Computed values

We ran r2SCAN + SOC on n-type conduction in Bi2Ge2Te5 (R3m) (remark: The undoped crystal's own electrons and holes change the coefficient by 10 μV/K or more up to 10²⁰ per cm³ at 300 K, up to 10²⁰ at 600 K and up to 10²¹ at 900 K, and the second set's often at heavier doping and lower temperature too. Those values, of which some even have their sign reversed, hang on the overlap, and on giving electrons and holes the same relaxation time. r2SCAN can close a real gap. HSE06 gives these bands no gap) and found that its absolute Seebeck coefficient S(T = 300 K) at doping level N = 1e+18 cm⁻³ is 44 μV/K, its absolute Seebeck coefficient S(T = 300 K) at doping level N = 1e+19 cm⁻³ is 33 μV/K, its absolute Seebeck coefficient S(T = 300 K) at doping level N = 1e+20 cm⁻³ is -82 μV/K and its absolute Seebeck coefficient S(T = 300 K) at doping level N = 1e+21 cm⁻³ is -53 μV/K. When Ca4SiN4 (P21/c) is calculated with r2SCAN meta-GGA, the strongest IR peak position is 621 cm^-1, the intensity of the strongest IR band is 952 km/mol, the summed IR intensity ΣI_IR is 9471 km/mol and the highest polar longitudinal optical phonon frequency is 808 cm^-1. When BaLa2S4 (I-42d) is calculated with r2SCAN and r2SCAN+rVV10 (remark: signs depend on the cell's orientation), the Pockels tensor component r41 (electronic part) is -0.51 pm/V and the Pockels tensor component r63 (electronic part) is -0.50 pm/V. We ran r2SCAN meta-GGA on Ca3Ga3NbSi2O14 (P321) (remark: signs depend on the cell's orientation) and found that its piezoelectric coefficient d11 is -2.6 pC/N and its piezoelectric coefficient d14 is 35.5 pC/N. We ran r2SCAN meta-GGA on MgHfN2 (Pnma) and found that its mean LO phonon frequency ωLO is 78 meV. When InTaO4 (Pnc2) is calculated with r2SCAN meta-GGA, the position of the strongest Raman peak is 423 cm^-1, the % of total integrated Raman intensity in the dominant peak is 21, the Raman scattering efficiency S of the strongest mode is 160 ×10⁻⁹ per cm per sr, the Raman efficiency summed over all modes is 790 ×10⁻⁹ per cm per sr and the average ion-clamped dielectric constant is 4.56. When MnGa2Te3S (P1) (temperature: 300 K) is calculated with r2SCAN+rVV10, the κ_lat is 5.1 W m-1 K-1, the lattice thermal conductivity without isotope scattering is 5.2 W m-1 K-1, the lattice thermal conductivity at a crystallite size of 100 nm is 2.7 W m-1 K-1, the phononic thermal diffusivity is 3.7 mm²/s, the isochoric heat capacity per unit volume is 1.37 MJ/(m³ K) and the mode-heat-capacity-weighted average anharmonic linewidth as a percentage of frequency is 1.1. We ran r2SCAN meta-GGA on B19 MoIr (Pmma) (temperature: 300 K) and found that its median speed of heat-carrying phonons along the highest-κ direction is 1.7 km/s and its median τph (heat carriers, highest-κ direction) is 21 ps. When AlSiSe (R-3m) is calculated with r2SCAN+rVV10, the one-dimensional r.m.s. amplitude of vibration of aluminum atoms at 0 K is 0.053 Å, the one-dimensional r.m.s. amplitude of vibration of silicon atoms at 0 K is 0.051 Å and the one-dimensional r.m.s. amplitude of vibration of selenium atoms at 0 K is 0.044 Å. When CsLiBr2 (P4/nmm) is calculated with r2SCAN+rVV10, the Cs-projected ⟨ωph⟩ is 55 cm^-1, the Li-projected ⟨ωph⟩ is 260 cm^-1 and the Br-projected ⟨ωph⟩ is 81 cm^-1. When horváthite-(Y) (NaY(CO3)F2) is calculated with r2SCAN meta-GGA, the highest polar longitudinal optical phonon frequency is 1653 cm^-1. When As5Te7I (Cm) is calculated with r2SCAN + SOC (remark: The undoped crystal's own electrons and holes change the coefficient by 10 μV/K or more up to 10¹⁹ per cm³ at 600 K and up to 10²⁰ at 900 K, and the second set's often at heavier doping and lower temperature too. Those values, of which some even have their sign reversed, hang on the gap, and on giving electrons and holes the same relaxation time. r2SCAN usually makes a gap too narrow. HSE06 gives these bands a gap of 0.57 eV), the ratio of electrical conductivity to relaxation time along the highest-conductivity axis at 300 K without doping is 0.0073 ×10¹⁸ per Ω m s, the ratio of electrical conductivity to relaxation time along the highest-conductivity axis at 600 K without doping is 0.74 ×10¹⁸ per Ω m s, the ratio of electrical conductivity to relaxation time along the highest-conductivity axis at 900 K without doping is 3.8 ×10¹⁸ per Ω m s, the undoped σ/τ along the second-best conducting axis at 300 K is 0.0021 ×10¹⁸ per Ω m s, the undoped σ/τ along the second-best conducting axis at 600 K is 0.17 ×10¹⁸ per Ω m s and the undoped σ/τ along the second-best conducting axis at 900 K is 0.80 ×10¹⁸ per Ω m s.